First-principles data

When an O atom (bonded to 2 In, 1 Ga and 1 Zn; 3.65 Å from the defect) at an O vacancy holding one H (charge +1; as H on metal; the missing O was bonded to 1 Ga and 3 Zn; nearest metals Ga at 1.8 Å, Zn at 1.9 Å, Zn at 2.9 Å, Zn at 3.1 Å and Ga at 3.3 Å) in a-InGaZnO₄ cooled at a rate of 3 × 10¹² K/s is calculated with HSE06 on r2SCAN geometries (remark: such values missed their lab check; a learned potential made the glass; includes a lasting rearrangement of the glass), the ¹⁷O quadrupolar coupling constant C_Q is 2.12 MHz.